{"formula": "Na3BaCrW2ReO12", "sg": "P2/c", "xc": "r2SCAN+U", "crystallographic density D_x [g/cm^3]": 7.15}